DFT results

Task: estimate the GFN1-xTB (tight binding) result for tetragonal SnSi2 (space group No. 119) (+0.8% (110) biaxial strain).
Answer: volume per atom 25.3 Å³ per atom